Calculated properties

r²SCAN + Landauer transport run on asymmetric 44.4° grain boundary (1 -11 5)/(-1 -1 1) (Σ21) in fluorite NiSi2 (remark: this method missed its lab check on pure metals' clean boundaries) finished: specific resistance = 4.18 fΩ m², mean probability of electron backscattering into the (1 -11 5) grain for incidence from that grain = 69.0 %, mean probability of electron backscattering into the (-1 -1 1) grain for incidence from that grain = 70.6 %, Landauer–Büttiker conductance per unit area = 0.1669 ×10¹⁵ S/m²
r²SCAN+rVV10 run on Ag monomer on bare TiN(100) (remark: this method missed its lab check on metal adatoms; the program warned about an electronic state) finished: adatom binding energy relative to the free atom (negative = bound) = -1.540 eV
HSE06-D3(BJ)//r²SCAN+rVV10 with a ωB97M-V cluster correction run on otherwise H-terminated Si(110), reaction GeH4(g) → GeH3* + H* (dissociative adsorption; GeH3 goes to the Si atom and H to the Ge atom) at two bonded surface atoms (bare Si and bare Ge), periodic surface cell, 1.25 nm² (remark: not checked against measurements) finished: binding energy before reaction (negative if bound) = -0.40 eV
a mean-field microkinetic model on optB88-vdW//rev-vdW-DF2 (worse than guessing on published processes) run on thermal ALD of Al3Ti on Al-terminated Al3Ti(110) using TiBr4 followed by Al(N(CH3)2)3 and then H2, doses: 10 Pa for 2 s then 100 Pa for 10 s then 100 Pa for 10 s, with 5 s purges (remark: this model missed its lab check; saturation is unsure, as dense layers rebuild the surface; no growth of Al3Ti, with solid TiC favoured; that may be false, as this functional puts deposition too far uphill; not yet steady; the outcome rests on a by-product's vapour pressure, which is very unsure) finished: net growth per cycle (GPC) of Al at 200 °C = 0.00 atoms/nm², net growth per cycle (GPC) of Ti at 200 °C = 0.0051 atoms/nm²
a collision-limit estimate on ωB97M-V//PBE0-D3(BJ) run on gas-phase reaction GaBr3(thf) → GaBr3 + THF, thf: tetrahydrofuran (remark: not checked against measurements) finished: log10 of the upper-bound first-order rate constant (s⁻¹) in the high-pressure limit at 200 °C = 6.3, log10 of the upper-bound first-order rate constant (s⁻¹) in the high-pressure limit at 300 °C = 8.4, log10 of the upper-bound first-order rate constant (s⁻¹) in the high-pressure limit at 400 °C = 9.9
HSE06 ΔSCF on r²SCAN+rVV10 geometries run on hydroxylated wurtzite ZnO(0001), with 5.6 bridging OH per nm², surface Zn atom (bonded to 3 O, and to N of the adsorbate; 1.1 Å below the adsorbate-free surface's top heavy atom) beside the adsorbed product of the step O-H* + Hf(NMe2)4 → O-Hf(NMe2)3* + HNMe2, coverage 0.92 per nm² (remark: its lab check passed, but had no case like this; the slab has an unscreened polarization field; the slab's own field lowers the top's lines by roughly 0.2 eV against the substrate's; the product may have lower forms) finished: ΔBE(Zn 2p3/2) vs. the substrate peak = 0.22 eV
DFT (r2SCAN) run on ruthenium monoaluminide [Pm-3m, cubic], Pt substituting for Ru at the (112) antiphase boundary, fault vector 1/2[11-1], slid laterally off the ideal configuration (remark: not checked against measurements) finished: segregation energy at the site closest to the fault plane (negative = bound) = 0.884 eV, segregation energy at the lowest-energy site near the fault (negative = bound) = 0.369 eV
rev-vdW-DF2//r²SCAN+rVV10 run on benzotriazole adsorbed on bare anatase TiO2(101), coverage 0.86 per nm², intact finished: E_ad (negative values indicate attraction to the surface) = -1.24 eV
vdW-DF2 run on HfCp2Me2 adsorbed on bare Cu(111), intact molecule, surface coverage 1.14 nm^-2 (remark: the same calculation in r2SCAN+rVV10 missed its lab check) finished: E_ad (negative values indicate attraction to the surface) = -0.60 eV
DFT (r2SCAN) run on O-deficient antipolar orthorhombic (Pbca) HfO2 with 1.56% of the O sites vacant, uncompensated, Hf32O63 supercell in its lowest-energy orientation, clamped to the +2% biaxially strained (111) plane of the polar phase (remark: not checked against measurements) finished: relative energy with respect to the ferroelectric Pca2_1 film = -4.8 meV per formula unit
hybrid DFT (HSE06) run on polar orthorhombic (Pca21) HfO2 with Sn on 3.12% of the cation sites and uncompensated vacancies on 1.56% of the O sites, stress-free, one quasi-random Hf31SnO63 cell, single domain, axis 1 the long one and 3 along the polarization as counted from fluorite (remark: not checked against measurements) finished: elastic modulus C44 = 94 GPa, elastic modulus C55 = 84 GPa, elastic modulus C66 = 124 GPa
hybrid DFT (HSE06) run on nitrogen substituting for oxygen in amorphous Ga2O3, in place of an O atom that had three Ga nearest neighbors at 1.79, 1.86 and 1.98 Å (remark: a learned potential made the glass; not checked against measurements, and a related check on crystals missed; a single hole may be bound too weakly; one site in one model) finished: U_eff = 0.92 eV
r²SCAN+rVV10//rev-vdW-DF2 run on an adlayer of atomic Cl on Si-terminated Mo3Si(110), 1.35 nm² cell (remark: not checked against measurements; the surface itself rearranges) finished: average formation energy per adsorbate at a coverage of 10.3 nm⁻², relative to gas-phase Cl2 = -1.81 eV, average formation energy per adsorbate at a coverage of 11.8 nm⁻², relative to gas-phase Cl2 = -1.63 eV
DFT (r2SCAN) run on ZnO:Al (P63mc, [Al] = 2.6×10²¹ cm⁻³, 6.25% of Zn sites), neutral dopants in a periodic supercell, undoped r2SCAN lattice parameters, without SOC (remark: the same calculation in HSE06 missed its lab check) finished: c-axis electron conductivity mass of the pristine host under equivalent rigid-band n-type doping = 0.570 m_0, Drude effective mass transverse to the c axis of the dopant-free host with the same number of electrons in rigid bands = 0.592 m_0
r²SCAN ΔSCF on r²SCAN+rVV10 geometries run on clean Rh(111), N atom (bonded to 2 C and Zr, and to Rh of the surface; one of 3 alike) of intact adsorbed Zr(NMe2)4, at a coverage of 1.01/nm² (remark: not checked against measurements) finished: N 1s CLS vs. N bonded to 2 C and Zr in gaseous tetrakis(dimethylamido)zirconium(IV), aligned to the vacuum level by adding the adsorbate-free slab's work function = 0.79 eV, initial-state part of the N 1s shift (relative to N bonded to 2 C and Zr in gaseous Zr(NMe2)4, after adding the adsorbate-free surface's work function) = 3.09 eV, final-state (screening) part of the N 1s shift (relative to N bonded to 2 C and Zr in gaseous Zr(NMe2)4, after adding the adsorbate-free surface's work function) = -2.30 eV
scalar-relativistic PBE0 run on Ne + Os system (two neutral atoms in free space), b = 0 trajectory on the lowest electronic state found, as a function of relative translational energy (remark: not checked against measurements; lacks spin-orbit coupling, which matters here) finished: minimum internuclear distance at a collision energy of 1 eV = 2.098 angstrom, minimum internuclear distance at a collision energy of 3 eV = 1.787 angstrom, minimum internuclear distance at a collision energy of 10 eV = 1.474 angstrom, minimum internuclear distance at a collision energy of 30 eV = 1.218 angstrom, minimum internuclear distance at a collision energy of 100 eV = 0.954 angstrom
rev-vdW-DF2 run on MoO2Br2* + SiH3* → MoO2Br* + SiH3Br* on Mo(111) (remark: this method puts whole depositions too far uphill) finished: ΔE_r (each adsorbed species calculated separately) = 1.58 eV
DFT (r2SCAN) run on H interstitial near the interface of noncrystalline SiO2 on noncrystalline InGaZnO4 (model 2), site in a-SiO2 at 0.9 Å from interface no. 2, bound to 1 O in the +1 state and to 1 Zn in the -1 state (remark: one site in one model; shallow levels aren't counted; its depth differs with its charge) finished: lowest-formation-energy charge state across the whole amorphous InGaZnO4 band gap = 1 e
scalar-relativistic r²SCAN run on H + Zr system (two neutral atoms in free space), in the lowest electronic state located finished: E_HOMO at R = 0.6 Å = -3.66 eV, E_HOMO at R = 0.7 Å = -3.40 eV, E_HOMO at R = 0.8 Å = -4.22 eV, E_HOMO at R = 0.9 Å = -4.06 eV, E_HOMO at R = 1 Å = -3.91 eV, E_HOMO at R = 1.1 Å = -3.79 eV
DD-PBE0 on HSE06 geometries run on 4H-carborundum, F–F defect pair (F_i–F_i), 4H polytype, charge -1, spin 1/2, about Cs symmetry, nucleus: Si with 4 C at 1.85 to 1.89 Å, 4.41 Å from the atom with the most spin (remark: this charge is never the stable one) finished: net spin within the atom's Voronoi cell = 0.005 electrons
ωB97X-D3(BJ) run on the gas-phase ligand exchange TaI5 + SiH3N(CH3)2 → Ta(N(CH3)2)I4 + SiH3I finished: singlet TS entropy relative to isolated reactants (T = 298 K, p = 1 bar) = -211.8 J/(mol K), zero-point vibrational energy contribution to the enthalpy of activation from separated reactants along the singlet path = 8.8 kJ/mol
optB88-vdW//rev-vdW-DF2 run on bond scission of adsorbed COOH that gives CO2* and H* on ruthenium (10-11) (remark: the same calculation in rev-vdW-DF2 missed its lab check) finished: reaction barrier measured from the adsorbed reactant = 0.83 eV
PBEsol on r²SCAN geometries run on Al on Cu's site in amorphous Cu50Zr50, mean over sites (remark: not checked against measurements; a learned potential made the glass) finished: substitutional defect formation energy (bulk Al and bulk Cu reservoirs) = -0.36 eV
rev-vdW-DF2 run on S in place of one Si atom 5.1 Å below the Si-terminated PtSi(011) surface, axes b < a < c (remark: this method missed its lab check on pure metals) finished: S_Si defect formation energy with chemical potentials from gas-phase H2S minus H2 for S and the elemental solid for Si = 1.76 eV